Computed values

DFT-r2SCAN predicts that a neutral missing C atom in Nb$_2$CN (space group P3m1, trigonal) (36 atoms/cell) has an average DOS within approximately ±0.4 eV of the Fermi level of 0.510 states/eV per atom.
DFT-r2SCAN predicts that NbTaY$_2$O$_8$ (space group C2, monoclinic) has a lattice parameter a of 7.026 Å, a b of 10.98 Å, a c-axis length of 5.075 Å and an angle β between the conventional lattice vectors a and c of 131.1 °.
DFT-r2SCAN gives the Al$_3$GaIn$_2$P$_3$As$_3$ (0 1 0) surface (space group Cm, monoclinic) (6.1 Å thick film) an electron affinity of 4.64 eV.
WC predicts that the MnP-type PtSi (0 0 1) surface (9.0 Å thick film) has an E$_{vac}$ − E$_F$ of 4.80 eV. In experiments on PtSi (Pnma), the work function is 5.4 eV (approximate mid-value of reported values).
DFT-PBEsol predicts that a (1 1 0)-oriented surface of argutite (GeO$_2$) (9.4 Å thick film) has an electron affinity of 6.30 eV.
MACE-MPA-0 (machine-learned potential) predicts that a neutral missing In atom (site 2 of 3) in GaInAsSb (space group Pm, monoclinic) (vs. pure elements, 24 atoms/cell) has a defect formation energy of 1.84 eV.
DFT-r2SCAN predicts that the (11-20) surface of SrCuP (space group P63/mmc) (8.3 Å film) (remark: doubtful: it includes the strain energy of another functional's geometry) has a surface energy of 0.97 J/m².
DFT-r2SCAN predicts that the (11-20) surface of LiZnSb (space group P63mc) (8.7 Å film) (remark: doubtful: it includes the strain energy of another functional's geometry) has a surface energy of 0.52 J/m².
DFT-PBEsol gives HfVSi (space group P4/nmm) a ΔH$_f$ of -0.77 eV/atom.
DFT-PBE gives a neutral missing P atom (site 1 of 3) in Ga$_2$NP (space group P3m1, trigonal) (36 atoms/cell) (remark: doubtful: the moment doesn't fit the electron count, so bands are partly filled on this k-mesh) a total magnetic moment per cell of 0.875 μB and a maximum atom-resolved spin moment of 0.067 μB.
RPBE gives the NbVO$_4$ (1 0 0) surface (space group P$\bar{4}$2$_1$m, tetragonal) (4.7 Å thick film) (remark: doubtful) an E$_{vac}$ − E$_F$ of 5.05 eV.
DFT-PBEsol predicts that a neutral missing Ge atom (site 5 of 6) in SiGe (space group Cm, monoclinic) (supercell of 36 atoms, under silicon-rich conditions) has a defect formation energy of 3.23 eV.
PBEsol+D3 gives a slab model of the (11$\bar{2}$0) surface of AlGaAs$_2$ (≈10-Å-thick layer, film plane {110} in the underlying cubic frame, outermost As exchanged for P) an electron affinity of 4.52 eV.
DFT-PBEsol gives an O-for-N substitution in a sheet of BN (1 out of 16) a calculated largest spacing between adjacent energy levels near the Fermi level of 4.460 eV and a calculated E$_{gap}$ (HOMO-LUMO) of 0.000 eV.
DFT-PBEsol gives the PbAlZr$_4$ (11$\bar{2}$0) surface (space group P$\bar{6}$m2, hexagonal) (7.5 Å thick film) an average DOS within approximately ±0.2 eV of the Fermi level of 1.087 states/eV per atom.
PET-OMAD-S (machine-learned potential) predicts that a Ge-for-Bi substitution in BiAgK$_2$Sb$_2$ (space group P$\bar{4}$m2, tetragonal) (1 out of 4) has a substitutional energy of -0.23 eV.
DFT-PBEsol gives KTlAg6Se4 (space group Cm) (remark: doubtful: it includes the strain energy of another functional's geometry) a mixing enthalpy with respect to C2/m KAg$_3$Se$_2$ and C2/m TlAg$_3$Se$_2$ of -0.397 meV/atom.
DFT-PBE predicts that the (11-20) surface of InAu2Bi (space group P-6m2) (8.8 Å film) (remark: doubtful: it includes the strain energy of another functional's geometry) has a surface energy of 0.52 J/m².
vdW-DF-cx gives a 2D sheet of MoTe$_4$Br (space group P$\bar{1}$, triclinic) (1 layer thick) a valence band maximum below the vacuum level of 5.23 eV.
WC predicts that TiZrN$_2$ (space group R$\bar{3}$m, rhombohedral) has an average DOS within approximately ±0.4 eV of the Fermi level of 0.387 states/eV per atom.
DFT (LDA) gives a neutral native O interstitial in beta-MnO$_2$ (space group P4$_2$/mnm, tetragonal) (24 atoms/cell) an average DOS within approximately ±0.4 eV of the Fermi level of 0.342 states/eV per atom, a total magnetic moment per cell of 0.007 μB and a maximum atom-resolved spin moment of 2.522 μB.
r2SCAN+rVV10 predicts that NbBiSn$_2$O$_6$ (space group R3, rhombohedral) has a ΔH$_f$ of -1.85 eV/atom.
DFT-PBEsol gives the (11-20) surface of ZnZrO3 (space group R3c) (7.9 Å film) an electron affinity of 3.30 eV.
DFT-PBEsol predicts that Zn$_3$Hg$_2$TeS$_2$Se$_2$ (space group Pm, monoclinic) (remark: doubtful: it includes the strain energy of another functional's geometry) has a mixing enthalpy with respect to R3m Hg$_2$Zn$_3$S$_3$Se$_2$ and R3m Hg$_2$Zn$_3$Te$_3$Se$_2$ of 12.73 meV/atom.
DFT-r2SCAN gives a Ga-for-Ge substitution in Ni$_2$Sr$_2$SiGe (space group Pmm2, orthorhombic) (1 out of 4) an average DOS within approximately ±0.4 eV of the Fermi level of 0.768 states/eV per atom.
DFT-PBEsol gives the PdF$_2$ (0 0 1) surface (space group Pa$\bar{3}$, cubic) (10.5 Å thick film) (remark: doubtful: the cells may differ in a second way, such as a distortion that only some of them made, so their differences needn't come from the stated change) a surface energy of -0.19 J/m².
DFT-PBEsol gives a neutral O interstitial in MgZn3O4 (space group Pm) (32-atom cell, from the pure elements) a defect formation energy of 1.27 eV.
DFT (LDA) predicts that the Na$_2$KAsO$_4$ (1 0 0) surface (space group I$\bar{4}$2m, tetragonal) (11.5 Å thick film) (remark: doubtful: it includes the strain energy of another functional's geometry) has a surface energy of 0.67 J/m².
DFT-PBEsol gives Mg$_4$S$_3$Te (space group Pm, monoclinic) a θ$_D$ from elastic constants of 275.4 K.
DFT (LDA) predicts that BiSnCuAu (space group Pmm2, orthorhombic) has an average DOS within approximately ±0.4 eV of the Fermi level of 0.408 states/eV per atom.
r2SCAN+rVV10 predicts that a Li-for-Sn substitution in SnSb$_2$Se$_2$Te$_2$ (space group R3m, rhombohedral) (1 out of 4) has a lattice parameter a of 4.159 Å, a c-axis length of 41.07 Å, an average distance from the dopant site to its 3 nearest neighbors of 2.557 Å and a lattice volume change on a per-atom basis of -2.095 %.
PBEsol+D3 predicts that a Cl-for-I substitution (2-fold site) in a sheet of TeI (1 out of 16) has a valence band maximum below the vacuum level of 5.36 eV.